formula  space group  theory  remark  ΔH_f [eV/atom]
TiZrSeTe3  P3m1, no. 156  SOGGA  doubtful: it includes the strain energy of another functional's geometry  -0.76
Sn3Ge2Si  Imm2, no. 44  PET-MAD-S 1.6 (machine-learned potential)  -  0.05
CsAuS2  P4/mbm, no. 127  PBEsol+D3(BJ)  -  -0.68
CsMgBeBr5  P1  DFT-PBEsol  -  -1.52
MoNi2  Fd-3m, no. 227  r2SCAN+rVV10  -  0.01
Zr3VO  Pm-3m, no. 221  BLYP  doubtful: it includes the strain energy of another functional's geometry  -0.97
MgLaNO  P4/mmm, no. 123  MACE-MPA-0 (machine-learned potential)  -  -1.80
TaVCSi  P-3m1, no. 164  DFT-HSE06  doubtful: it includes the strain energy of another functional's geometry  -0.62
PbSi6C  P-42m  DFT-PBEsol  -  0.39
Ba3InO  Pm-3m  rev-vdW-DF2  doubtful: it includes the strain energy of another functional's geometry  -1.36
SbAlO3  Pm-3m, no. 221  DFT-PBEsol  -  -1.94
NbRu3Si4  R3  DFT-PBEsol  -  -0.62
Cs2SnCl4Br2  C2/m  vdW-DF2  -  -1.64
Be2Zn3Se5  R3m, no. 160  TM  doubtful: it includes the strain energy of another functional's geometry  -0.64
LaMgZn2Al2  P-3m1, no. 164  DFT-r2SCAN  -  -0.35
ordered MgSe0.5S1.5  Pm, no. 6  r2SCAN+D4  doubtful: it includes the strain energy of another functional's geometry  -1.03